Simulation summary

Calculations on a Ga atom (bonded to 4 O; to 5 O without the defect; 2.19 Å from the defect) at an O vacancy with one H 4.1 Å away (charge +1; as H on metal; the missing O was bonded to 3 Ga; the metals nearest to the vacant site are Ga at 2.2 Å, Ga at 2.6 Å, Ga at 2.9 Å, Ga at 3.1 Å and Ga at 3.1 Å) in indium gallium oxide (amorphous, 1 In per 5 Ga) with LAK on r²SCAN geometries (remark: such values missed their lab check; a learned potential made the glass) yield a ⁷¹Ga quadrupole coupling C_Q (eQV_zz/h) of -16.0 MHz.
Calculations on a Ga atom (bonded to 5 O at 1.88 to 1.97 Å) in glassy Ga₂O₃ (melt-quench model no. 5, without defects) with HSE06 on r²SCAN geometries (remark: such values missed their lab check; a learned potential made the glass) yield a ⁷¹Ga quadrupole coupling C_Q (eQV_zz/h) of 14.6 MHz.